{"compound": "monoclinic ordered BaI1.5Br0.5", "space_group": "C2/m", "method": "r2SCAN+rVV10", "closest Ba–Br contact distance [Å]": 3.25, "closest Ba–I contact distance [Å]": 3.44}
{"compound": "monoclinic C12H18N4Se2", "space_group": "C2/c", "method": "r2SCAN+rVV10", "closest C–H contact distance [Å]": 1.08, "closest C–N contact distance [Å]": 1.36, "closest C–Se contact distance [Å]": 1.84}